First-principles data

scandium rhodium boride ScRhB₄ in Cmmm | r²SCAN | Sc 3d PDOS per atom integrated over occupied states 1.7 | occupied Sc 3d band center relative to the Fermi level -3.62 eV | Rh 4d PDOS per atom integrated over occupied states 7.9 | occupied Rh 4d band center relative to the Fermi level -4.17 eV | B 2p PDOS per atom integrated over occupied states 2.6 | occupied B 2p band center relative to the Fermi level -5.17 eV
PdRhO4 in P21/c | r²SCAN | nearest-neighbour Rh–O distance 1.94 Å | nearest-neighbour Pd–O distance 1.99 Å
Ti-Co-Ni compound Ti₃Co₂Ni in P4/mmm | r²SCAN | ε″ (interband, 3 eV) 27 | ε″ (interband, 5 eV) 11
calcium lanthanum silicide CaLaSi₄ in I4̄m2 | r²SCAN | second-order elastic constant C11 117 GPa | second-order elastic constant C12 38.9 GPa | second-order elastic constant C13 43.1 GPa | second-order elastic constant C33 196 GPa | second-order elastic constant C44 49.8 GPa | second-order elastic constant C66 37.5 GPa
strontium iron fluoride SrFe₂F₆ in C2/m | r2SCAN+U | EFG Vzz (Sr) -2.19 ×10²¹ V/m² | ηQ(Sr) 0.23 | size of the Sr NMR quadrupolar coupling CQ 16.2 MHz | highest ν_NQR(Sr) 2.68 MHz | EFG Vzz (Fe) 17.9 ×10²¹ V/m² | ηQ(Fe) 0.09
nickel rhodium telluride NiRhTe₄ in P2/m | r2SCAN+rVV10 | Ni 3d PDOS per atom integrated over occupied states 8.8 | occupied Ni 3d band center relative to the Fermi level -2.43 eV | Rh 4d PDOS per atom integrated over occupied states 8.4 | occupied Rh 4d band center relative to the Fermi level -2.77 eV | Te 5s PDOS per atom integrated over occupied states 1.9 | occupied Te 5s band center relative to the Fermi level -11.63 eV
BaSc₂(SeO₃)₄ in P1̄ | HSE06 | calculated smallest direct band-gap energy Eg,dir 5.64 eV | calculated band gap with SOC 5.63 eV
TaSbO₅ in C2/c | r²SCAN | size of the Sb NMR quadrupolar coupling CQ 132 MHz | highest ν_NQR(Sb) 36.0 MHz
potassium uranium plutonium sulfide K₂UPu₂S₆ in C2/m | r2SCAN+rVV10 | ΔEf -1.91 eV atom⁻¹
thallium strontium zinc fluoride Tl₂SrZnF₆ in C2/m | r2SCAN + spin-orbit coupling | valence-band spin splitting 0.00 meV | spin-splitting parameter α of the valence band 0.00 eV Å | spin splitting ΔCB 0.00 meV | linear spin-splitting coefficient of the conduction band 0.00 eV Å
Y-Co-Ga compound Y₁₂Co₆Ga in Im3̄ | r²SCAN | Y 4d partial density of states at the Fermi level per eV per Y atom 0.63 | Co 3d partial density of states at the Fermi level per eV per Co atom 0.63 | Ga 4s partial density of states at the Fermi level per eV per Ga atom 0.006 | Ga 4p partial density of states at the Fermi level per eV per Ga atom 0.32
Y₈GaTe₄S₃ in R3̄m | r2SCAN+rVV10 | hyperbolic bandwidth 0.20 eV | interband ε2 averaged over 800–2500 nm 16